Simulation summary

PBEsol ΔSCF on r2SCAN+rVV10 geometries gives a C atom (in C8H24HfN4; bonded to 3 H and N; C-N 1.44 Å; one of 6 alike) of reacted Hf(NMe2)4 (turned into C8H24ClHfN4 (with Cl from the slab, on Si)) on Si0.5Ge0.5(100)-(2×1) slab whose dimer atoms each carry one Cl (adsorbed at an areal density of 0.82/nm²) (remark: its lab check passed, but had no case like this; one random arrangement of the alloy; other products may be lower) a C 1s core-level binding energy (CLBE, from the surface's pre-adsorption vacuum level, aligned to one measured peak) of 290.67 eV. RPBE//r2SCAN+rVV10 gives the etch step *RuF4 + *F → RuF5(g) (the Ru is an adatom, and takes F from the terrace) on Ru(10-10) with a terrace F coverage of 1.1 nm⁻² (0.92 nm² supercell) (remark: not checked against measurements; its electronic state is in doubt; other bonds change too; r2SCAN+rVV10's magnetism here may be an artefact) an ETS − EIS of 0.97 eV and a reverse reaction barrier with the products still adsorbed of 0.82 eV. ωB97X-D3(BJ) gives the gas-phase ligand exchange RhCl(CO)2 + GeH4 → RhH(CO)2 + GeH3Cl a length of the first reactant's rhodium–chlorine bond undergoing reaction of 2.24 Å, a Mayer bond index for the Rh-Cl bond that reacts in the first reactant of 0.84, a Hirshfeld charge of Rh in the first reactant of 0.27 e, a Ge–H bond length (reacting bond, second reactant) of 1.53 Å, a Mayer bond order of the reacting Ge-H bond in the second reactant of 0.96 and a q_Hirshfeld(Ge) in reactant 2 of 0.24 e. PBEsol on r2SCAN geometries gives Pd on Al's site in PtAl2 [Fm-3m] (rich limits set by the pure elements or spontaneous vacancies, ignoring other compounds) (remark: not checked against measurements) a heat of solution of bulk palladium at the Pt-rich limit of -0.30 eV and a heat of solution of bulk palladium at the Al-rich limit of 1.00 eV. LAK with a full core hole on r2SCAN geometries gives an O atom (neighbours Ga at 1.93 Å (which has 5 O), In at 2.12 Å (6 O), In at 2.23 Å (6 O), In at 2.26 Å (6 O)) in non-crystalline In-Ga oxide of metal composition In:Ga = 2:1 (quenched structure 3, no defects, broadening of 1 eV, energy axis shifted so the ZnO peak matches experiment) (remark: such values missed their lab check; a learned potential made the glass) an onset energy of the oxygen K-edge NEXAFS spectrum at the 0.25 Mb level of 531.98 eV, an absorption-weighted mean photon energy ⟨E⟩ at the O K edge from 528 to 548 eV of 538.38 eV, an oxygen K-edge absorption peak energy (1st of 3 peaks) of 534.6 eV, an O K-edge absorption peak energy (2nd of 3 peaks) of 536.3 eV and an O K-edge XAS peak energy E_peak (3rd of 3) of 538.8 eV. r2SCAN on HSE06 geometries gives a Zr_Y center in cubic Y2O3 (charge 0, spin 1/2, on the Y site with 6 O at a mean 2.28 Å, about C3 symmetry, nucleus: Y with 6 O at 2.25 to 2.32 Å, 3.5 Å from the atom with the most spin, mean of 3 alike) (remark: hardly checked against measurements for such a metal; the isotropic part lacks core polarization) an isotropic hyperfine constant a of yttrium-89 of -3.38 MHz and an axial component b of the ⁸⁹Y hyperfine tensor (where A∥ = a + 2b) of -0.09 MHz. r2SCAN+rVV10 + harmonic transition-state theory on rescaled rev-vdW-DF2 geometries and vibrations predicts that S in-diffusion at MnP-type RhSi(011) terminated by Si (b < a < c, 1.3×10¹⁴ S atoms/cm², inward from the best on-surface site to the best site in the top 2.15 Å) (remark: not checked against measurements; rough, as the saddle is mainly a motion of other atoms; the saddle leads to a state with a displaced host atom) has a log₁₀ rate constant (s⁻¹) at 200 °C of -31.8, a log₁₀ rate constant (s⁻¹) at 300 °C of -24.0 and a log₁₀ rate constant (s⁻¹) at 400 °C of -18.6. PBEsol on r2SCAN geometries gives Ir migration by the vacancy mechanism in Mo2C [Pbcn] (on Mo's site, paired with a vacancy of Mo, axes a < c < b) (remark: not checked against measurements; activation energies built on it missed their lab check) an Em along [001] of 2.80 eV, an upper limit of the migration energy within the (010) plane of 2.88 eV, an upper bound on the migration barrier for three-dimensional diffusion of 2.90 eV and a highest saddle-point energy for solute jumps, relative to the most stable solute–vacancy pair of 2.46 eV.